Computed values

| crystal | space group | system | functional | remark | result | measured |
|---|---|---|---|---|---|---|
| SiGe | Cm | - | AM05 | - | calculated widest gap in the density of states around E$_{F}$ 0.469 eV; calculated energy gap between occupied and unoccupied states 0.469 eV | Si0.5Ge0.5 (alloy, amorphous): optical gap 1.43 eV (film, hydrogenated a-Si,Ge:H, about 50 at.% Ge, magnetron sputtered, Tauc plot) |
| K2MgZnF6 | Fm-3m | - | GGA-PBEsol | - | low-frequency dielectric constant 8.2 | - |
| (10$\bar{1}$0)-oriented Cd3 Se2 Te1 surface | P6$_{3}$mc | 7.6 Å thick film | GGA-PBEsol | - | valence band maximum below the vacuum level 5.33 eV | - |
| TaNbCo6 | P4/mmm | Cu substituting for Co (next to 8 Co and 4 Ta), 8.33% Cu | GGA-PBE | - | lattice constant a 3.670 Å; lattice parameter c 7.178 Å; average of the 12 shortest interatomic distances from the doping site 2.583 Å; relative change in mean atomic volume 0.892 % | - |
| (11$\bar{2}$0)-oriented I1 P1 Zn2 surface | R3m | 8.1 Å thick film | GGA-PBEsol | - | nearest-neighbor distance averaged over all atoms 2.361 Å; extent of the slab's atomic coordinates along the surface normal 6.652 Å; minimum interatomic distance 2.227 Å | - |
| S1 Se1 Ti1 | P$\bar{3}$m1 | neutral Se antisite on the S site, cell size N$_{atoms}$ = 24 | GFN1-xTB (tight binding) | doubtful: it relaxed to a cell whose proportions differ from the given one's by over 8% | electronic density of states near the Fermi level (within about 0.4 eV) 0.807 states/eV per atom | - |
| Ni1 Si1 | - | (010)-oriented film, ~10 Å thick, outermost Ni replaced by Pd | GGA-PBEsol | - | electronic density of states near the Fermi level (within about 0.2 eV) 0.313 states/eV per atom | - |
| La1 Ru1 Si1 | P4/nmm | Cu on the Ru site, 1 of 8 replaced | GGA-PBEsol | - | ΔE$_{sub}$ 0.97 eV | - |
| (11$\bar{2}$0)-oriented C2 Pt1 Rb2 surface | P$\bar{3}$m1 | 5.5 Å thick film | PET-OMat-S (machine-learned potential) | - | surface energy per unit area 0.20 J/m2 | - |
| Al5 As3 P1 Sb1 | R3m | C on the As site (site 3 of 3), 1 of 12 replaced | GGA-PBE | doubtful: the moment doesn't fit the electron count, so bands are partly filled on this k-mesh | total spin magnetic moment of the cell 0.571 μ_B; largest single-site spin moment (m$_{max}$) 0.050 μ_B | - |
| (001)-oriented Al4 Cu1 surface | Immm | 14.0 Å thick film | RPBE+D3 | - | electronic density of states near the Fermi level (within about 0.2 eV) 0.425 states/eV per atom | - |
| β-GaS | P63/mmc | sheet, 1 layer | PBE+D3(BJ) | - | energy of cleavage 0.28 J/m2 | - |
| (110)-oriented bcc Fe surface | - | 9.9 Å thick film | LDA | - | net magnetic moment μ 2.27 Bohr magnetons per atom | - |
| 4H-Cu | - | neutral vacancy (site 1 of 2), cell size N$_{atoms}$ = 36 | LDA | - | electronic density of states near the Fermi level (within about 0.4 eV) 0.280 states/eV per atom | - |
| TiSiGe | Fdd2 | (100) surface, 3.7 Å film | GGA-PBEsol | - | electronic density of states near the Fermi level (within about 0.2 eV) 0.652 states/eV per atom | - |
| Ga2 In1 O6 Sc1 | Cm | - | r²SCAN | doubtful: it includes the strain energy of another functional's geometry | mixing enthalpy with respect to C2/m InGaO$_{3}$ and C2/m ScGaO$_{3}$ 4.694 meV atom⁻¹ | - |
| C15 ZrV$_{2}$ | - | Ta on the Zr site, 1 of 8 replaced | r²SCAN | - | lattice constant a 7.311 Å; average of the 16 shortest interatomic distances from the doping site 3.008 Å; relative change in mean atomic volume -0.997 % | - |
| Co1 Fe5 Ni2 Pt2 | Pmm2 | Cu on the Fe site (next to 4 Co, 4 Fe and 4 Pt), 10% Cu substitution | GGA-PBEsol | - | largest single-site spin moment (m$_{max}$) 2.821 μ_B | - |
| (11$\bar{2}$0)-oriented WC-type MoP surface | - | 8.0 Å thick film | optB88-vdW | - | WF 4.73 eV | - |
| Ga3As2Bi | I-4m2 | (100) surface, 4.2 Å film | LDA | - | valence band maximum below the vacuum level 4.66 eV | - |
| C4 Nb1 Si3 | P3m1 | Ga on the Nb site, 1 of 4 replaced | GFN1-xTB (tight binding) | - | electronic density of states near the Fermi level (within about 0.4 eV) 0.310 states/eV per atom | - |
| Ga1 S3 Sc1 | - | neutral Sc antisite on the Ga site in a sheet, relative to the pure elements, supercell of 35 atoms | MACE-MPA-0 (machine-learned potential) | - | E$_{form}$ -2.22 eV | - |
| (110)-oriented B4 Mo1 surface | Immm | 5.1 Å thick film | LDA | doubtful: it includes the strain energy of another functional's geometry | surface energy per unit area 2.36 J/m2 | - |
| La1 O7 Sc1 Si2 | C2 | neutral O-site vacancy (site 2 of 4), relative to the pure elements, supercell of 33 atoms | GGA-PBEsol | doubtful: it includes the strain energy of another functional's geometry | E$_{form}$ 5.99 eV | - |
| Co1 Ni3 Si4 | - | (100)-oriented film, approximately 8 Å thick, indexed in the ordered unit cell, with Ge on the outermost Si sites | RPBE | - | calculated electronic band gap 0.00 eV | - |
| Y2Te5 | P21/m | - | PBE+D3(BJ) | - | lattice constant a 4.330 Å; cell length b 4.314 Å; lattice parameter c 21.56 Å | - |
| Co4 Cr1 Ti1 | F$\bar{4}$3m | Ta on the Ti site, 1 of 4 replaced | GGA-PBE | - | ΔE$_{sub}$ 0.11 eV | - |
| FePtNi6 | P4/mmm | Pd substituting for Pt, 1 in 4 | GGA-PBEsol | - | lattice constant a 3.549 Å; lattice parameter c 7.060 Å; average of the 12 shortest interatomic distances from the doping site 2.544 Å; relative change in mean atomic volume -0.174 % | - |
| Au1 Cl1 | I4$_{1}$/amd | - | HSE06+D3(BJ)-ATM | - | calculated electronic band gap 2.32 eV | - |
| (100)-oriented Fe1 Mn1 Ni2 surface | I$\bar{4}$m2 | 3.6 Å thick film | LDA | - | WF 3.73 eV | - |
| Ca1 Pt6 Zr1 | P4/mmm | Sc on the Zr site, 1 of 4 replaced | PET-OMAD-S (machine-learned potential) | - | ΔE$_{sub}$ 0.27 eV | - |
| Al1 Ga1 N2 | P3m1 | Sn on the Ga site (site 2 of 2), 1 of 8 replaced | PBE+rVV10L | doubtful: it includes the strain energy of another functional's geometry | ΔE$_{sub}$ 3.24 eV | - |